Simulation summary

HSE06@PBE predicts that Zr₃GeO₈ in Amm2 has a calculated smallest direct gap of 4.297 eV.

Measurements on TiO2 (anatase, I41/amd) find a smallest direct gap of 3.5 eV. HSE06 predicts that baddeleyite-type TiO₂ in P2₁/c has a calculated smallest direct gap of 3.950 eV.

PBE predicts that Li2TiO3 in C2/c (-2.4% biaxial strain in the (001) plane, other dimensions held) has a calculated smallest direct gap of 2.495 eV.

r2SCAN gives a freestanding sheet of Ga₂SeS a calculated smallest direct gap of 2.562 eV.